First-principles data

Q: What does r2SCAN with spin–orbit coupling give for valence-band holes in KPF<sub>6</sub> (potassium hexafluorophosphate) [#148] (remark: The holes are so heavy that they may hop rather than move in bands, which the calculation assumes)?
A: The Seebeck coefficient at 300 K and a carrier concentration of 1e+18 cm⁻³ is 750 uV/K, the Seebeck coefficient at 300 K and a carrier concentration of 1e+19 cm⁻³ is 552 uV/K, the Seebeck coefficient at 300 K and a carrier concentration of 1e+20 cm⁻³ is 355 uV/K and the Seebeck coefficient at 300 K and a carrier concentration of 1e+21 cm⁻³ is 168 uV/K.

Q: What does r2SCAN+U and HSE06 give for Bi2FeAlO6 [R3]?
A: The strongest IR peak position is 136 cm⁻¹, the intensity of the strongest infrared line is 2131 km/mol, the ΣI_IR is 11325 km/mol and the ω<sub>LO</sub>,max is 707 cm⁻¹.

Task: estimate the r2SCAN meta-GGA result for Li<sub>4</sub>P<sub>2</sub>S<sub>6</sub> (lithium hexathiohypodiphosphate) [#164].
Answer: ω<sub>LO</sub>,max 609 cm⁻¹

Task: estimate the r2SCAN meta-GGA result for Sc3GeS2 [Immm].
Answer: √⟨u²⟩ per Cartesian component for Sc at 298 K 0.080 angstrom, √⟨u²⟩ per Cartesian component for Ge at 298 K 0.070 angstrom and √⟨u²⟩ per Cartesian component for S at 298 K 0.074 angstrom

Task: estimate the r2SCAN with spin–orbit coupling result for electron carriers in Aurivillius-phase barium bismuth niobate.
Answer: Seebeck coefficient at 600 K and a carrier concentration of 1e+18 cm⁻³ -592 uV/K, Seebeck coefficient at 600 K and a carrier concentration of 1e+19 cm⁻³ -395 uV/K, Seebeck coefficient at 600 K and a carrier concentration of 1e+20 cm⁻³ -208 uV/K and Seebeck coefficient at 600 K and a carrier concentration of 1e+21 cm⁻³ -80 uV/K

Task: estimate the r2SCAN meta-GGA result for Ba<sub>5</sub>V<sub>3</sub>O<sub>12</sub>Cl (barium chlorovanadate) [#176] (T = 300 K).
Answer: cubic-to-harmonic force ratio in percent at classical thermal displacements 16, percent 4-phonon contribution to τ⁻¹ of heat-carrying phonons 12 and percentage of lattice thermal conductivity from wave-like tunnelling 29

Task: estimate the r2SCAN meta-GGA result for ordered Mg<sub>2.5</sub>Zn<sub>0.5</sub>N<sub>2</sub> [#59] (T = 300 K).
Answer: 50% thermal conductivity accumulation frequency 77 cm⁻¹ and 90% thermal conductivity accumulation frequency 285 cm⁻¹

Q: What does r2SCAN meta-GGA give for β-platinum dioxide (T = 600 K)?
A: The frequency ω at which the normalized cumulative κ<sub>L</sub> of 100 nm grains reaches 50% is 149 cm⁻¹ and the frequency ω at which the normalized cumulative κ<sub>L</sub> of 100 nm grains reaches 90% is 241 cm⁻¹.

Q: What does r2SCAN meta-GGA give for Rh<sub>5</sub>Sr<sub>2</sub>B<sub>4</sub> [#69]?
A: The percent change in lattice parameter a per 1% change in volume is 0.31, the percentage b-axis strain at 1% volumetric strain is 0.44 and the percent c-axis strain at 1% volumetric strain is 0.25.

Task: estimate the r2SCAN+U result for Cr<sub>2</sub>InF<sub>6</sub> [#5] (T = 300 K).
Answer: median phonon mean free path for heat conduction 2.5 nm, median group velocity of heat-carrying phonons 1.5 km/s and τ<sub>median</sub> of heat-conducting phonons 2.1 ps

Q: What does r2SCAN with spin–orbit coupling give for valence-band holes in tetragonal perovskite barium titanate?
A: The Seebeck coefficient at 300 K and a carrier concentration of 1e+18 cm⁻³ is 644 uV/K, the Seebeck coefficient at 300 K and a carrier concentration of 1e+19 cm⁻³ is 446 uV/K, the Seebeck coefficient at 300 K and a carrier concentration of 1e+20 cm⁻³ is 251 uV/K and the Seebeck coefficient at 300 K and a carrier concentration of 1e+21 cm⁻³ is 78 uV/K.

Q: What does HSE06 hybrid DFT give for double perovskite TiMnLa<sub>2</sub>O<sub>6</sub>?
A: The electronic dielectric constant is 4.81, the refractive index n is 2.19, the optical anisotropy Δn is 0.029, the sub-bandgap reflectance is 0.140 and the electronic dipole polarizability is 17.1 Å³ per formula unit.

Task: estimate the r2SCAN meta-GGA result for Er<sub>2</sub>O<sub>2</sub>Se (erbium oxyselenide) [#164] (T = 600 K).
Answer: cubic-to-harmonic force ratio in percent at classical thermal displacements 20, percent 4-phonon contribution to τ⁻¹ of heat-carrying phonons 11 and percentage of lattice thermal conductivity from wave-like tunnelling 2

Q: What does r2SCAN with spin–orbit coupling give for electron carriers in ScCu<sub>2</sub>YTe<sub>4</sub> [#10] (remark: The undoped crystal's own electrons and holes change the coefficient by 10 μV/K or more up to 10¹⁸ per cm³ at 300 K, up to 10¹⁹ at 600 K and up to 10²⁰ at 900 K, and the second set's often at heavier doping and lower temperature too. Those values, of which some even have their sign reversed, hang on the gap, and on giving electrons and holes the same relaxation time. r2SCAN usually makes a gap too narrow. HSE06 gives these bands a gap of 0.49 eV)?
A: The largest ratio of power factor to scattering time at 300 K with a thermopower of at least 100 μV/K in magnitude is 2.6 ×10¹⁰ W/(m K² s).

Q: What does r2SCAN+U give for Ca2Cr2O5 [Ima2] (remark: without LO-TO splitting)?
A: The highest Γ-point phonon frequency is 800 cm⁻¹.

Task: estimate the r2SCAN+U and HSE06 result for V<sub>2</sub>SrO<sub>5</sub> [#59].
Answer: strongest IR peak position 539 cm⁻¹, intensity of the strongest infrared line 1850 km/mol, ΣI_IR 6365 km/mol and ω<sub>LO</sub>,max 1015 cm⁻¹